Calculated properties

Calculations on CuPtCo2O4 [P2/c] (2 + 2 superlattice) with DFT (r2SCAN) yield a mean bond length at the Pt site for 2-fold coordination of 1.975 Å and a mean bond length at the Cu site for 2-fold coordination of 1.923 Å.